{"formula": "reaction Ru(Me-amd)(CO)2* → Ru(Me-amd)(CO)* + CO* on Ru(0001)", "case": "Me-amd: N,N'-dimethylacetamidinate", "xc": "harmonic transition-state theory on RPBE//rev-vdW-DF2", "remark": "a ligand is bound by another atom than usual", "lg(k_fwd/s⁻¹) at 200 °C": 9.9, "lg(k_fwd/s⁻¹) at 300 °C": 10.5, "lg(k_fwd/s⁻¹) at 400 °C": 10.9}